First-principles data

According to r²SCAN+rVV10, the band of the O-H stretch of hydrogen-bonded OH bonded to two Al (one mode per cell) at the reacting site after the step O-H* + HfCl4 → O-HfCl3* + HCl on hydroxylated α-Al₂O₃(0001) surface with 15.3 bridging OH groups per nm² (A_cell = 1.4 nm²) (remark: the product may have lower forms) has a ⟨d⟩ of the stretching bonds of 0.964 Å, a bond-parallel Cartesian force constant k∥ between the two bonded atoms of 47.2 eV/Å² and a H···Cl hydrogen bond distance of 2.24 Å. According to rev-vdW-DF2, an ordered monolayer of the amine C12H27N (R-NH2 → RNH2*, R = dodecyl) on bare θ-TaN(0001), ending in Ta (coverage 5.38 molecules nm⁻², 2 per surface cell) (remark: this kind of calculation missed its lab check; such tilts were far too large) has an average cant angle of the tails, measured from the surface normal of 26 degrees. At the r²SCAN with HSE06 band edges level, Fe_B in Al₇BN₈ (#8) (atomically ordered alloy, each species in equilibrium with its pure elemental phase) (remark: not checked against measurements) shows a formation energy with the Fermi level at midgap of 0.58 eV and a lowest-formation-energy charge state at midgap of 0.00 e. According to harmonic transition-state theory on r²SCAN+rVV10//rev-vdW-DF2, the reaction Ir(cod)(Cp)* → Ir(cyclo[CCH2CH2CHCHCH2CH2CH])(Cp)* + H* on Ir(211) precovered with 5.5 H per nm² (1.82 nm² cell, cod: 1,5-cyclooctadiene) (remark: the same calculation in rev-vdW-DF2 missed its lab check on clean surfaces' barriers; an adsorbate's ring lies on the surface, and has nearly left its metal; the barrier may be far too high, as the path may not begin at the reactant's lowest pose; may be too fast, as any rise to the separated fragments isn't counted) has a decadic logarithm of the forward rate coefficient in s⁻¹ at 200 °C of 7.5, a decadic logarithm of the forward rate coefficient in s⁻¹ at 300 °C of 8.4 and a decadic logarithm of the forward rate coefficient in s⁻¹ at 400 °C of 9.0.